DFT results

Q: What does r2SCAN meta-GGA give for orthorhombic Zn3Au2CuPd6 (space group Cmmm)?
A: The longest distance from Pd to its first shell of neighbours is 3.142 Å.

Q: What does r2SCAN meta-GGA give for orthorhombic Pd3AuW2 (space group Pmm2)?
A: The longest distance from Pd to its first shell of neighbours is 2.853 Å.

Task: estimate the r2SCAN+rVV10 result for monoclinic PdPtSe4 (space group P21/c) (under biaxial strain of +3% in the (001) plane).
Answer: longest distance from Pd to its first shell of neighbours 2.489 Å and strain normal to the (001) plane -5.076 %

Task: estimate the r2SCAN meta-GGA result for orthorhombic Au2Pd3Zr (space group Cmmm) (under biaxial strain of -2% in the (001) plane).
Answer: longest distance from Pd to its first shell of neighbours 2.894 Å and strain normal to the (001) plane 2.396 %

Task: estimate the r2SCAN meta-GGA result for V2Ni2PtPd (space group Pmm2).
Answer: longest distance from Pd to its first shell of neighbours 2.666 Å

Q: What does r2SCAN+D3(BJ) give for PdSe2Br6 (space group P-1) (at 1 GPa)?
A: The longest distance from Pd to its first shell of neighbours is 2.456 Å and the change in volume is -6.931 %.

Q: What does r2SCAN meta-GGA give for orthorhombic ZnNiPdCa2 (space group Imm2) (under biaxial strain of +3% in the (001) plane)?
A: The longest distance from Pd to its first shell of neighbours is 3.086 Å and the strain normal to the (001) plane is -2.500 %.

Task: estimate the r2SCAN meta-GGA result for orthorhombic PdIrO4 (space group Cmmm).
Answer: longest distance from Pd to its first shell of neighbours 2.036 Å